DFT results

| compound | space group | theory | ρ [g cm⁻³] | mean nearest-neighbor separation [angstrom] | unit-cell parameter a [angstrom] | lattice parameter b [angstrom] | unit-cell edge length c [angstrom] | average nearest-neighbor distance for phosphorus atoms [angstrom] |
|---|---|---|---|---|---|---|---|---|
| K4AsP3H4 | P1 | DFT (PBEsol) | 1.846 | 1.872 | 6.058 | 6.377 | 8.204 | 1.464 |